| Formula | System | Theory | Remark | Shortest bond from adsorbate Mo to surface Mo [Å] | Shortest bond from adsorbate F to surface Mo [Å] | Longest Mo-F bond length within the adsorbate [Å] |
|---|---|---|---|---|---|---|
| MoF<sub>5</sub> on the (110) surface of molybdenum precovered with 7.1 CH<sub>3</sub> species per nm² | periodic surface cell of 1.12 square nanometres | rev-vdW-DF2 | the layer rearranges into a higher form than its reference, and a lower one may exist | 2.64 | 2.15 | 2.04 |